Simulation summary

We ran GGA-PBEsol on a neutral N monovacancy (VN) in rock-salt zirconium nitride in Fm-3m, No. 225 (54-atom cell, N-rich) and found that its E_f is 3.82 eV.
We ran optB88-vdW on neutral Sr on the Ba site (SrBa) in cubic BaSrZrGeO6 in F-43m, No. 216 (40-atom cell, from the pure elements) (remark: doubtful: it includes the strain energy of another functional's geometry) and found that its E_f is -0.44 eV.
We ran GGA-PBE on a neutral interstitial Cu atom (Cu_i) in monoclinic ordered Hf0.5Zr0.5O2 in Pc, No. 7 (24-atom cell, from the pure elements) (remark: doubtful: it includes the strain energy of another functional's geometry) and found that its E_f is 4.93 eV.
When a neutral Al monovacancy (VAl) (site 2 of 3) in trigonal ordered Ga0.25Al0.75N in P3m1, No. 156 (32-atom cell, from the pure elements) is calculated with LDA, the E_f is 9.98 eV.
When a neutral As vacancy in CuAu-ordered AlGaAs2 in P-4m2 (32-atom cell, from the pure elements) is calculated with MACE-MPA-0+D3(BJ) (machine-learned potential), the E_f is 3.06 eV.
We ran GGA-PBEsol on neutral Al on the In site (AlIn) in orthorhombic indium gallium aluminum phosphide InGa2AlP4 in Amm2, No. 38 (32-atom cell, from the pure elements) and found that its E_f is -0.92 eV.
When neutral Hf on the Fe site (HfFe) in C15 HfFe2 (24-atom cell, Fe-rich) is calculated with GGA-PBEsol (remark: doubtful: it includes the strain energy of another functional's geometry), the E_f is 1.69 eV.
When neutral Sn on the Si site (SnSi) (site 1 of 4) in trigonal Sn2Si4C3Ge3 in P3m1, No. 156 (36-atom cell, from the pure elements) is calculated with SCAN (remark: doubtful: it includes the strain energy of another functional's geometry), the E_f is 1.10 eV.
We ran MACE-MPA-0 (machine-learned potential) on a neutral O monovacancy (VO) (site 1 of 3) in θ-alumina (30-atom cell, O-rich) and found that its E_f is 7.46 eV.
When a neutral O monovacancy (VO) (next to 4 Mg and 2 Mn) in tetragonal lithium magnesium manganese oxide LiMg6MnO8 in P4/mmm, No. 123 (32-atom cell, from the pure elements) is calculated with r²SCAN (remark: doubtful: it includes the strain energy of another functional's geometry), the E_f is 5.29 eV.
When a neutral Sr vacancy in SrSe2 in I4/mcm (24-atom cell, Se-rich) is calculated with SevenNet-l3i5 (machine-learned potential), the E_f is 0.41 eV.
When a neutral Cu interstitial in CuPt-ordered Ga2PAs in R3m (28-atom cell, from the pure elements) is calculated with GGA-PBE (remark: doubtful: it includes the strain energy of another functional's geometry), the E_f is 2.32 eV.
When neutral Ga on the In site (GaIn) (site 2 of 2) in rhombohedral indium gallium aluminum phosphide In2GaAlP4 in R3m, No. 160 (32-atom cell, from the pure elements) is calculated with AM05 (remark: doubtful: it includes the strain energy of another functional's geometry), the E_f is -0.45 eV.
When a neutral Au vacancy in RbAu in Pm-3m (32-atom cell, Rb-rich) is calculated with PBE+D4 (remark: doubtful: it includes the strain energy of another functional's geometry), the E_f is -0.04 eV.
When a neutral Te-on-Pt antisite in PtTe2 in P-3m1 (27-atom cell, Te-rich) is calculated with MACE-MPA-0 (machine-learned potential) (remark: doubtful: it includes the strain energy of another functional's geometry), the E_f is 0.89 eV.
When a neutral Al-on-Pt antisite in B2 PtAl in Pm-3m (32-atom cell, Pt-rich) is calculated with GGA-PBEsol, the E_f is 3.56 eV.